Computed values

1. clean Cu(111) surface, reaction [C6H6N]* + Hf(MeCp)2Me(OMe) → Me* + [C6H6N]Hf(MeCp)2(OMe) (Hf(MeCp)2Me(OMe) = methoxo(methyl)bis(methylcyclopentadienyl)hafnium) at a full inhibitor layer of aniline (bound by aniline → C6H6N* + ½ H2; 5.4 per nm²), less one molecule per cell,, supercell area of 1.48 nm²: rev-vdW-DF2//r2SCAN+rVV10 (remark: not checked against measurements; a higher saddle may lie on the way; a surface atom is drawn up, over an unknown barrier; an inhibitor lifts off the surface, over an unknown barrier; from a constrained structure, not a true saddle) transition-state energy (relative to the separated reactants) 1.07 eV, activation barrier (from the adsorbed state) 1.62 eV
2. MoN (Pnma), Ru migration by the interstitial mechanism, axes b < c < a: PBEsol on r2SCAN geometries (remark: not checked against measurements; the perfect host can distort, which makes this less sure) migration barrier (along [010]) 2.90 eV, migration barrier (within the (001) plane) 3.07 eV, migration barrier (in all three dimensions) 3.20 eV, solution energy at the highest saddle (against bulk Ru) 9.82 eV
3. decomposition of surface-bound MoOI<sub>2</sub> to surface-bound MoI<sub>2</sub> and oxygen adatom on Mo(110): harmonic transition-state theory on RPBE//rev-vdW-DF2 (remark: the saddle has no imaginary mode on a rigid slab) log10 of the forward rate constant in s⁻¹ (200 °C) 11.5, log10 of the forward rate constant in s⁻¹ (300 °C) 11.7, log10 of the forward rate constant in s⁻¹ (400 °C) 11.8
4. formation of CH<sub>3</sub>CH(CH<sub>3</sub>)CH<sub>3</sub>* and RuCl(CO)<sub>3</sub>* from Ru(CH<sub>3</sub>CH(CH<sub>2</sub>)CH<sub>3</sub>)Cl(CO)<sub>3</sub>* and H* on the Al termination of RuAl(100): RPBE//rev-vdW-DF2 activation barrier from the separately adsorbed reactants 1.58 eV